Q: What does HSE06//r²SCAN+rVV10 give for the removal of one surface atom as NH3(g) on GaN(10-10) with one OH on each top Ga and one H on each top N, after adsorption of 8.1 HCl per nm² (cell area 0.99 nm²) (remark: not checked against measurements; a rebuilt layer, which a real surface needn't reach; an upper bound)?
A: The minimum removal energy over the sites sampled, any ligands coming from the surface is 2.65 eV.

Task: estimate the RPBE//r²SCAN+rVV10 result for the removal of one surface atom as Ru(g) on initially unpassivated ruthenium (10-10) surface with hydrogen adsorbed to an areal density of 6.5 atoms/nm² (cell area 0.92 nm²) (remark: not checked against measurements; an upper bound; its electronic state is in doubt; r2SCAN+rVV10's magnetism here may be an artefact).
Answer: minimum removal energy over the sites sampled, any ligands coming from the surface 6.96 eV

Q: What does RPBE//r²SCAN+rVV10 give for the removal of one surface atom as CO2(g) on initially bare 4H-SiC(11-20), after adsorbing 29.8 O per nm² (1.07 nm² cell) (remark: not checked against measurements; a rebuilt layer, which a real surface needn't reach; an upper bound)?
A: The minimum removal energy over the sites sampled, any ligands coming from the surface is -0.89 eV.

Task: estimate the r²SCAN+rVV10 result for the removal of one surface atom as WF6(g) on initially unpassivated tungsten (100) surface with fluorine adsorbed to an areal density of 20.0 atoms/nm² (cell area 0.80 nm²) (remark: not checked against measurements; a rebuilt layer, which a real surface needn't reach; an upper bound; r2SCAN+rVV10's magnetism here may be an artefact).
Answer: minimum removal energy over the sites sampled, any ligands coming from the surface 0.66 eV

Task: estimate the rev-vdW-DF2//r²SCAN+rVV10 result for the removal of one surface atom as SiS(g) on rearranged bare-surface C54-TiSi2(001) with 3.8 S atoms per nm² adsorbed (cell area 1.57 nm²) (remark: not checked against measurements; a rebuilt layer, which a real surface needn't reach; an upper bound).
Answer: minimum removal energy over the sites sampled, any ligands coming from the surface 4.12 eV

Q: What does HSE06//r²SCAN+rVV10 give for the removal of one surface atom as NH3(g) on β-Si3N4(10-10) (4.5 NH2 nm⁻², 4.5 NH nm⁻²) covered with 1.5 nm⁻² of adsorbed HF (cell area 1.32 nm²) (remark: not checked against measurements; an upper bound)?
A: The minimum removal energy over the sites sampled, any ligands coming from the surface is 0.26 eV.

Q: What does r²SCAN+rVV10 give for the removal of one surface atom as SiI4(g) on Si(100) slab with I surface coverage of 8.5 atoms per square nanometre, built from the bare p(2×2) surface with buckled dimers (cell area 1.18 nm²) (remark: not checked against measurements; a rebuilt layer, which a real surface needn't reach; an upper bound)?
A: The minimum removal energy over the sites sampled, any ligands coming from the surface is 1.56 eV.

Task: estimate the rev-vdW-DF2//r²SCAN+rVV10 result for the removal of one surface atom as SiI4(g) on I-covered CoSi2(111), Si-Co-Si trilayer terminated (8.2 I per nm², starting from the bare surface) (cell area 1.10 nm²) (remark: not checked against measurements; an upper bound).
Answer: minimum removal energy over the sites sampled, any ligands coming from the surface 3.00 eV

Q: What does rev-vdW-DF2//r²SCAN+rVV10 give for the removal of one surface atom as CCl2(g) on diamond(100)-(2×1), with one H on each dimer atom, after replacing 7.9 H per nm² by Cl (cell area 1.01 nm²) (remark: not checked against measurements; an upper bound)?
A: The minimum removal energy over the sites sampled, any ligands coming from the surface is 9.50 eV.

Task: estimate the r²SCAN+rVV10 result for the removal of one surface atom as AuF(g) on initially unpassivated gold (111) surface with fluorine adsorbed to an areal density of 1.1 atoms/nm² (cell area 0.87 nm²) (remark: not checked against measurements; an upper bound).
Answer: minimum removal energy over the sites sampled, any ligands coming from the surface 4.34 eV

Q: What does HSE06//r²SCAN+rVV10 give for the removal of one surface atom as H2O(g) on hydroxylated α-Al2O3(1-102), with 4.1 terminal OH and 4.1 bridging OH per nm², after adsorbing 3.3 HF per nm² (cell area 1.22 nm²) (remark: not checked against measurements; an upper bound; the starting surface has a lower form)?
A: The minimum removal energy over the sites sampled, any ligands coming from the surface is 1.43 eV.

Task: estimate the rev-vdW-DF2//r²SCAN+rVV10 result for the removal of one surface atom as NO(g) on ZrN(100) + 4.8 O/nm² (adsorbed on the bare surface) (cell area 0.84 nm²) (remark: not checked against measurements; a rebuilt layer, which a real surface needn't reach; an upper bound).
Answer: minimum removal energy over the sites sampled, any ligands coming from the surface 10.47 eV

Task: estimate the rev-vdW-DF2//r²SCAN+rVV10 result for the removal of one surface atom as NF3(g) on HfN(100) + 14.7 F/nm² (adsorbed on the bare surface) (cell area 0.81 nm²) (remark: not checked against measurements; a rebuilt layer, which a real surface needn't reach; an upper bound; r2SCAN+rVV10's magnetism here may be an artefact).
Answer: minimum removal energy over the sites sampled, any ligands coming from the surface 13.25 eV

Task: estimate the RPBE//r²SCAN+rVV10 result for the removal of one surface atom as TaH(g) on H-covered cubic TaN(100) at a coverage of 10.4 H atoms/nm², starting from the clean surface (cell area 0.77 nm²) (remark: not checked against measurements; a rebuilt layer, which a real surface needn't reach; an upper bound; r2SCAN+rVV10's magnetism here may be an artefact; the slab may be too thin; the starting surface has a lower form).
Answer: minimum removal energy over the sites sampled, any ligands coming from the surface 7.14 eV

Task: estimate the r²SCAN+rVV10 result for the removal of one surface atom as Ge(g) on Ge(100) slab with S surface coverage of 3.1 atoms per square nanometre, built from the bare p(2×2) surface with buckled dimers (cell area 1.28 nm²) (remark: not checked against measurements; a rebuilt layer, which a real surface needn't reach; an upper bound).
Answer: minimum removal energy over the sites sampled, any ligands coming from the surface 4.99 eV

Q: What does rev-vdW-DF2//r²SCAN+rVV10 give for the removal of one surface atom as Mo(g) on initially unpassivated molybdenum (211) surface with bromine adsorbed to an areal density of 2.1 atoms/nm² (cell area 0.97 nm²) (remark: not checked against measurements; an upper bound; its electronic state is in doubt; r2SCAN+rVV10's magnetism here may be an artefact)?
A: The minimum removal energy over the sites sampled, any ligands coming from the surface is 7.81 eV.

Task: estimate the RPBE//r²SCAN+rVV10 result for the removal of one surface atom as GaCl3(g) on initially bare In0.5Ga0.5As(110), after adsorbing 4.1 Cl per nm² (1.46 nm² cell) (remark: not checked against measurements; a rebuilt layer, which a real surface needn't reach; an upper bound; the alloy is an ordered stand-in).
Answer: minimum removal energy over the sites sampled, any ligands coming from the surface 0.99 eV

Q: What does rev-vdW-DF2//r²SCAN+rVV10 give for the removal of one surface atom as ZnF2(g) on reconstruction of the F-bearing fluorinated (10-10) face of hexagonal wurtzite ZnO, after HF adsorption (4.5 molecules nm⁻²) (cell area 1.34 nm²) (remark: not checked against measurements; a rebuilt layer, which a real surface needn't reach; an upper bound)?
A: The minimum removal energy over the sites sampled, any ligands coming from the surface is 2.57 eV.

Task: estimate the r²SCAN+rVV10 result for the removal of one surface atom as GaO(g) on GaAs(110) + 0.7 O/nm² (adsorbed on the bare surface) (cell area 1.35 nm²) (remark: not checked against measurements; a rebuilt layer, which a real surface needn't reach; an upper bound).
Answer: minimum removal energy over the sites sampled, any ligands coming from the surface 6.55 eV